1. CO overlayer on Pt(111), 1.29 nm² cell: rev-vdW-DF2 (remark: the surface itself rearranges; a forced packing, past saturation) mean energy of adsorption per adsorbed species at 15.5 nm⁻² (more negative = stronger binding, zero = unbound) -0.87 eV
2. overlayer of NO species on the NiSi(010) slab terminated by both Ni and Si atoms (bulk axes b < a < c), 1.16 nm² cell: RPBE//rev-vdW-DF2 (remark: not checked against measurements; the surface itself rearranges; at best metastable in rev-vdW-DF2; a forced packing, past saturation) mean energy of adsorption per adsorbed species at 14.7 nm⁻² (more negative = stronger binding, zero = unbound) -0.60 eV
3. adlayer of C6H6 on Si-terminated TiSi2(111) in the C54 phase, 1.82 nm² cell: optB88-vdW//rev-vdW-DF2 (remark: not checked against measurements; at best metastable in rev-vdW-DF2; lies above a mixture of thinner and denser layers in rev-vdW-DF2) mean energy of adsorption per adsorbed species at 2.8 nm⁻² (more negative = stronger binding, zero = unbound) -0.35 eV
4. an adlayer of CH3 on Ru(10-15), 1.35 nm² cell: optB88-vdW//rev-vdW-DF2 mean energy of adsorption per adsorbed species at 10.3 nm⁻² (more negative = stronger binding, zero = unbound) -1.92 eV, mean energy of adsorption per adsorbed species at 11.1 nm⁻² (more negative = stronger binding, zero = unbound) -1.85 eV
5. NO-covered Al/Ni-terminated NiAl(110), 0.94 nm² cell: RPBE//rev-vdW-DF2 (remark: not checked against measurements; the surface itself rearranges) mean energy of adsorption per adsorbed species at 8.5 nm⁻² (more negative = stronger binding, zero = unbound) -0.82 eV
6. CH2CHCHCH2 overlayer on Rh(111), 1.01 nm² cell: rev-vdW-DF2 mean energy of adsorption per adsorbed species at 1.0 nm⁻² (more negative = stronger binding, zero = unbound) -2.32 eV, mean energy of adsorption per adsorbed species at 2.0 nm⁻² (more negative = stronger binding, zero = unbound) -2.23 eV, mean energy of adsorption per adsorbed species at 3.0 nm⁻² (more negative = stronger binding, zero = unbound) -2.19 eV, mean energy of adsorption per adsorbed species at 4.0 nm⁻² (more negative = stronger binding, zero = unbound) -1.72 eV
7. adlayer of vtms on Al-terminated θ-CuAl2(001), 1.46 nm² cell, vtms: vinyltrimethylsilane, SiC5H12: RPBE//rev-vdW-DF2 (remark: not checked against measurements; the surface itself rearranges; a forced packing, past saturation) mean energy of adsorption per adsorbed species at 3.4 nm⁻² (more negative = stronger binding, zero = unbound) 0.48 eV, mean energy of adsorption per adsorbed species at 4.1 nm⁻² (more negative = stronger binding, zero = unbound) 1.34 eV, mean energy of adsorption per adsorbed species at 5.5 nm⁻² (more negative = stronger binding, zero = unbound) 4.32 eV
8. adsorbed NO layer on the Si-terminated (210) surface of HfSi (lattice constants b < c < a), 1.07 nm² cell: rev-vdW-DF2 (remark: not checked against measurements; at best metastable in rev-vdW-DF2) mean energy of adsorption per adsorbed species at 7.5 nm⁻² (more negative = stronger binding, zero = unbound) -2.67 eV
9. adlayer of iPr-dad on Co(0001), 1.33 nm² cell, iPr-dad: 1,4-diisopropyl-1,4-diazabutadiene: optB88-vdW//rev-vdW-DF2 (remark: not checked against measurements) mean energy of adsorption per adsorbed species at 0.8 nm⁻² (more negative = stronger binding, zero = unbound) -2.59 eV, mean energy of adsorption per adsorbed species at 1.5 nm⁻² (more negative = stronger binding, zero = unbound) -2.54 eV, mean energy of adsorption per adsorbed species at 2.3 nm⁻² (more negative = stronger binding, zero = unbound) -1.98 eV
10. an adlayer of CH3 on Ru/Si-terminated CsCl-type RuSi(110), 0.97 nm² cell: optB88-vdW//rev-vdW-DF2 (remark: not checked against measurements; the surface itself rearranges; at best metastable in rev-vdW-DF2; a forced packing, past saturation) mean energy of adsorption per adsorbed species at 13.4 nm⁻² (more negative = stronger binding, zero = unbound) -0.95 eV
11. NH3 adlayer on the Mo/N-terminated β-Mo2N(001) surface, 1.08 nm² cell: RPBE//rev-vdW-DF2 (remark: not checked against measurements) mean energy of adsorption per adsorbed species at 0.9 nm⁻² (more negative = stronger binding, zero = unbound) -0.73 eV, mean energy of adsorption per adsorbed species at 3.7 nm⁻² (more negative = stronger binding, zero = unbound) -0.60 eV, mean energy of adsorption per adsorbed species at 5.6 nm⁻² (more negative = stronger binding, zero = unbound) -0.49 eV, mean energy of adsorption per adsorbed species at 7.4 nm⁻² (more negative = stronger binding, zero = unbound) -0.34 eV, mean energy of adsorption per adsorbed species at 8.3 nm⁻² (more negative = stronger binding, zero = unbound) -0.27 eV
12. an adlayer of cod on Ir(111), 1.61 nm² cell, cod: 1,5-cyclooctadiene: RPBE//rev-vdW-DF2 (remark: not checked against measurements) mean energy of adsorption per adsorbed species at 0.6 nm⁻² (more negative = stronger binding, zero = unbound) -0.01 eV, mean energy of adsorption per adsorbed species at 1.2 nm⁻² (more negative = stronger binding, zero = unbound) 0.15 eV, mean energy of adsorption per adsorbed species at 1.9 nm⁻² (more negative = stronger binding, zero = unbound) 0.25 eV, mean energy of adsorption per adsorbed species at 2.5 nm⁻² (more negative = stronger binding, zero = unbound) -0.01 eV, mean energy of adsorption per adsorbed species at 3.1 nm⁻² (more negative = stronger binding, zero = unbound) 0.12 eV